First-principles data

With r²SCAN, we obtain for the Ni_Al defect in InAl3P4 in P-43m, cubic (atomically ordered alloy) a Q_Bader(Ni), q = +2 of 0.31 e, a Q_Bader(Ni), q = 0 of 0.48 e, a Q_Bader(Ni), q = -1 of 0.49 e and a Q_Bader(Ni), q = -2 of 0.28 e.
Calculations on a top Ni atom (originally bonded to 5 Cl) carrying 2 NH2 (the surface has 2 Cl fewer) on NiCl2(10-14) (A = 1.44 nm² per surface cell) with r²SCAN+rVV10 yield a Bader charge on Ni of 1.12 e, a total ligand charge by Bader partitioning of -0.91 e, a displacement of the Ni atom away from the surface of -0.03 Å, a shortest bond length between the Ni atom and the surface of 2.34 Å and a remaining surface coordination of the Ni atom, ligands excluded of 3.